DFT results

Compound, Space group, Case, Theory, Remark, Result
bare Cu(111), -, "reaction [C6H6N]* + RuCp2 → C5H5* + [C6H6N]Ru(C5H5) (RuCp2 = bis(cyclopentadienyl)ruthenium) at a full inhibitor layer of aniline (bound by aniline → C6H6N* + ½ H2; 5.4 per nm²), 1.48 nm² cell", rev-vdW-DF2//r²SCAN+rVV10, "not checked against measurements; a higher saddle may lie on the way; a surface atom is drawn up, over an unknown barrier; an inhibitor lifts off the surface, over an unknown barrier; from a constrained structure, not a true saddle; includes a rearrangement of the surface; the products lie above the transition state; the top may be a constrained point on the way into the layer", transition-state energy (relative to the separated reactants) 3.00 eV
molybdenum, Im-3m, "impurity-diffusion jump of one copper atom into a neighboring molybdenum vacancy, 2.73 Å hop along (0.5, 0.5, 0.5) in fractional coordinates", RPBE + a wind-force scattering model, the same calculation in r2SCAN missed its lab check; its sign is often wrong in transition metals, "electron-wind coefficient K, the wind's effective charge times the resistivity (negative if pushed along the electron flow) (current along the jump) -43 μΩ cm"
B2 RhZn, -, -, HSE06, not checked against measurements, product ρλ of resistivity and mean free path (constant mean free path) 7.32 ×10⁻¹⁶ Ω m²
the reaction Ru(cod)(CO)3(g) + 2 CH3CH(CH3)OH(g) → Ru(s) + 2 CH3C(CH2)OH(g) + 4 C2H4(g) + 3 CO(g), -, "cod: 1,5-cyclooctadiene", optB88-vdW//rev-vdW-DF2, "this method missed its lab check, putting depositions too far uphill", electronic reaction energy 6.00 eV; reaction free energy with each gas at 1 bar (200 °C) 0.73 eV; reaction free energy with each gas at 1 bar (300 °C) -0.25 eV; reaction free energy with each gas at 1 bar (400 °C) -1.23 eV